DFT results

When the reaction Se-Se + H2 → Se-H + H-Se of one molecule with one Se-Se bond in amorphous phase of GeSe2 (at one 2.35 Å bond picked as typical, with the attacked Se bonded to 1 Se and 1 Ge, and the leaving Se to 1 Se and 1 Ge at an angle of 94° to the bond, with the molecule beside it, before it reacts) is calculated with r2SCAN+rVV10 (remark: a learned potential made the glass), the Se–Se distance between the attacked center and the leaving atom is 2.35 Å, the distance between the attacked Se and the attacking H of the molecule is 3.23 Å, the interatomic distance between the reacting molecule's attacking H and the migrating H is 0.75 Å and the distance of the transferred hydrogen atom from the leaving selenium atom is 3.43 Å.

When the reaction Se-Se + H2 → Se-H + H-Se of one molecule with one Se-Se bond in amorphous phase of As2Se3 (at one 2.37 Å bond picked for a low transition state, with the attacked Se bonded to 1 Se and 1 As, and the leaving Se to 1 Se and 1 As at an angle of 86° to the bond, in the product) is calculated with r2SCAN+rVV10 (remark: a learned potential made the glass), the Se–Se distance between the attacked center and the leaving atom is 3.12 Å, the distance between the attacked Se and the attacking H of the molecule is 1.48 Å, the interatomic distance between the reacting molecule's attacking H and the migrating H is 4.50 Å and the distance of the transferred hydrogen atom from the leaving selenium atom is 1.49 Å.